First-principles data

r²SCAN run on YScSi2O7 (C2) finished: NLO coefficient d_powder = 0.70 pm/V, d_max for E(2ω) ∥ E(ω) = 0.94 pm/V, Miller coefficient = 0.064 pm/V
r²SCAN run on strontium peroxide (SrO2) (C2/c) finished: average on-site force constant of Sr = 131 N/m, average on-site force constant of O = 177 N/m
r²SCAN + spin-orbit coupling run on In4BiAgS8 (R3m), holes in the valence band (remark: The undoped crystal's own electrons and holes change the coefficient by 10 μV/K or more up to 10¹⁸ per cm³ at 300 K, up to 10¹⁹ at 600 K and up to 10²⁰ at 900 K, and the second set's often at heavier doping and lower temperature too. Those values, of which some even have their sign reversed, hang on the gap, and on giving electrons and holes the same relaxation time. r2SCAN usually makes a gap too narrow. HSE06 gives these bands a gap of 0.66 eV) finished: absolute Seebeck coefficient S(T = 600 K) at doping level N = 1e+18 cm⁻³ = -155 μV/K, absolute Seebeck coefficient S(T = 600 K) at doping level N = 1e+19 cm⁻³ = 206 μV/K, absolute Seebeck coefficient S(T = 600 K) at doping level N = 1e+20 cm⁻³ = 309 μV/K, absolute Seebeck coefficient S(T = 600 K) at doping level N = 1e+21 cm⁻³ = 107 μV/K
r²SCAN+rVV10 run on GeTeSe (C2/m) finished: average on-site force constant of Ge = 164 N/m, average on-site force constant of Te = 84 N/m, average on-site force constant of Se = 97 N/m
HSE06 + spin-orbit coupling run on K2GeAs2 (Ibam), holes in the valence band finished: absolute Seebeck coefficient S(T = 900 K) at doping level N = 1e+18 cm⁻³ = 732 μV/K, absolute Seebeck coefficient S(T = 900 K) at doping level N = 1e+19 cm⁻³ = 535 μV/K, absolute Seebeck coefficient S(T = 900 K) at doping level N = 1e+20 cm⁻³ = 339 μV/K, absolute Seebeck coefficient S(T = 900 K) at doping level N = 1e+21 cm⁻³ = 156 μV/K
r²SCAN+rVV10 run on Ru2Rb3Cl9 (P6_3/mmc) finished: root-mean-square displacement of Rb along one axis at 0 K = 0.056 Å, root-mean-square displacement of Ru along one axis at 0 K = 0.038 Å, root-mean-square displacement of Cl along one axis at 0 K = 0.060 Å
r²SCAN run on zeolite SSZ-24 (silica) (remark: has imaginary modes) finished: minimum phonon frequency (negative if imaginary) = -66 cm⁻¹, upper limit of the phonon spectrum = 1273 cm⁻¹, maximum ωLO(Γ) = 1273 cm⁻¹
r²SCAN+rVV10 run on NiNb2Se2S4 (C2/m) finished: average on-site force constant of Ni = 188 N/m, average on-site force constant of Nb = 275 N/m, average on-site force constant of Se = 145 N/m, average on-site force constant of S = 158 N/m
r²SCAN + spin-orbit coupling run on VSr2N3 (Cmce), n-type carriers finished: absolute Seebeck coefficient S(T = 900 K) at doping level N = 1e+18 cm⁻³ = -664 μV/K, absolute Seebeck coefficient S(T = 900 K) at doping level N = 1e+19 cm⁻³ = -466 μV/K, absolute Seebeck coefficient S(T = 900 K) at doping level N = 1e+20 cm⁻³ = -272 μV/K, absolute Seebeck coefficient S(T = 900 K) at doping level N = 1e+21 cm⁻³ = -101 μV/K
r²SCAN+U run on MnHfS3O12 (R3c) finished: average phonon frequency of the Mn atoms = 188 cm⁻¹, average phonon frequency of the Hf atoms = 163 cm⁻¹, average phonon frequency of the S atoms = 700 cm⁻¹, average phonon frequency of the O atoms = 505 cm⁻¹
r²SCAN run on InS (Pnnm) finished: Fröhlich polaron binding energy Ep (hole) = 29 meV, Fröhlich polaron binding energy Ep (electron) = 24 meV
r²SCAN+rVV10 run on beta-hafnium nitride bromide finished: root-mean-square displacement of Hf along one axis at 0 K = 0.028 Å, root-mean-square displacement of N along one axis at 0 K = 0.049 Å, root-mean-square displacement of Br along one axis at 0 K = 0.042 Å
HSE06 + spin-orbit coupling run on K2Cu2ThS4 (C2/m) finished: S (undoped, highest-σ direction, 900 K) = 89 μV/K, Seebeck coeff. (intrinsic, 2nd most conductive direction, 900 K) = -1158 μV/K, intrinsic thermopower along the third most conductive direction at 900 K = 1052 μV/K
HSE06 + spin-orbit coupling run on ZnLaPO (P4/nmm), n-type carriers finished: (PF/τ)_max (300 K) = 2.8 ×10¹⁰ W/(m K² s), (PF/τ)_max (600 K) = 7.9 ×10¹⁰ W/(m K² s), (PF/τ)_max (900 K) = 19 ×10¹⁰ W/(m K² s)
r²SCAN run on LaCuSi (P63/mmc) finished: unscreened plasma frequency = 2.4 eV, rms Fermi velocity = 0.40 ×10⁶ m/s, electron–phonon coupling-weighted log-average phonon energy ħω_log = 14 meV, Allen–Dynes root-mean-square phonon frequency ω2 = 19 meV, product λ⟨ω²⟩ of electron-phonon coupling strength and mean-square phonon energy = 85 meV², energy below which phonons contribute 50% of the EPC constant λ = 15 meV
r²SCAN run on CdIn2S4 (Fd-3m), at 300 K finished: lattice component of thermal conductivity (κl) = 5.8 W/(m K), κ_lat without phonon-isotope scattering = 5.9 W/(m K), lattice thermal conductivity κL for 100 nm grains = 2.5 W/(m K), phonon thermal diffusivity = 3.6 mm²/s, CV per unit volume = 1.64 MJ/(m³ K), anharmonic linewidth/frequency (heat-capacity-weighted, %) = 2.4